Calculated properties

With DFT (r2SCAN), we obtain for hexagonal titanium molybdenum telluride (TiMoTe4) [P-6m2, #187] (sheared by +1.5% between the [1-100] and [11-20] axes) a computed bandgap energy of 0.00 eV. Calculations on hexagonal Na-Mg-Pt compound NaMgPt4 [P-6, #174] with DFT (PBEsol) yield a computed bandgap energy of 0.00 eV. With GW (G₀W₀@PBE), we obtain for cubic Ge1 Si7 [P-43m, #215] (uniaxial strain ∥ [111]: +2%) a computed bandgap energy of 0.79 eV. With PBE0@PBE, we obtain for CaZnO2 [P3m1] (+2% biaxial strain in the (0001) plane) a computed bandgap energy of 4.54 eV. Calculations on hexagonal tantalum titanium nitride (Ta4TiN5) [P-6m2, #187] with DFT (PBEsol) yield a computed bandgap energy of 0.00 eV. With DFT (PBE), we obtain for MgCdZn2O4 [P3m1] a computed bandgap energy of 0.55 eV. Calculations on trigonal Ag4 Br1 Cl5 In2 [P3m1, #156] (under biaxial strain of +2% in the (10-10) plane) with HSE06@PBE yield a computed bandgap energy of 2.80 eV. Calculations on NiPt [Pm-3m] with DFT (r2SCAN) yield a computed bandgap energy of 0.00 eV. In experiments on Pt0.5Ni0.5 (alloy, disordered fcc, Fm-3m), the band gap is 0 eV (a metal, no gap). With DFT (PBEsol), we obtain for C11b Hf2Cu (uniaxial strain ∥ [001]: +2.4%) a computed bandgap energy of 0.00 eV. Calculations on monoclinic nickel thiophosphate [C2/m, #12] (under biaxial strain of +0.5% in the (001) plane) with r2SCAN+rVV10 yield a computed bandgap energy of 1.40 eV. Experiment gives unstrained NiPS3 (monoclinic, C2/m) a band gap of 1.6 eV (approximate). Calculations on Y4GaN5 [R-3m] with LAK yield a computed bandgap energy of 1.14 eV. Calculations on orthorhombic O8 Si1 Sn3 [Cmmm, #65] (ordered, space group Pmmm, 50% unlike pairs) with PBE0@PBE yield a computed bandgap energy of 3.46 eV. Calculations on sinoite (disilicon dinitride oxide) (uniaxial strain ∥ [100]: -1%) with HSE06@PBE yield a computed bandgap energy of 6.47 eV. With HSE06@PBE, we obtain for tetragonal strontium zinc tin oxide (SrZnSn2O6) [P4/mmm, #123] a computed bandgap energy of 1.73 eV. Calculations on monoclinic sodium lithium cadmium bromide (Na3Li3CdBr8) [C2/m, #12] with HSE06@PBE yield a computed bandgap energy of 4.50 eV. Calculations on orthorhombic As1 I1 Mo1 [Pnma, #62] (under biaxial strain of -1% in the (001) plane) with PBE+D3(BJ) yield a computed bandgap energy of 0.00 eV.